DFT results

Compound  Space group  System  Method  Remark  Energy relative to the Pnma structure [meV/atom]
cubic SrZrO3  Pm-3m  -  vdW-DF-C09  -  50.48
anatase titanium(IV) oxide  -  -  MACE-MPA-0 (machine-learned potential)  doubtful  5.36
potassium metatantalate (KTaO3)  Cmcm, no. 63  -  PBEsol  -  -3.83
platinum monosilicide (PtSi)  Pm-3m, no. 221  -  PBE  doubtful: it includes the strain energy of another functional's geometry  442.2
GeS  Fm-3m  -  PBEsol  doubtful: it includes the strain energy of another functional's geometry  31.10
HgO  P3221  -  LDA  doubtful: it includes the strain energy of another functional's geometry  2.86
SnSe  P63mc  -  MACE-MPA-0 (machine-learned potential)  doubtful: it includes the strain energy of another functional's geometry  134.0
manganese monoarsenide (MnAs)  P6_3/mmc, no. 194  hexagonal wurtzite as starting point  PBE  not the ground state; doubtful: it includes the strain energy of another functional's geometry  288.0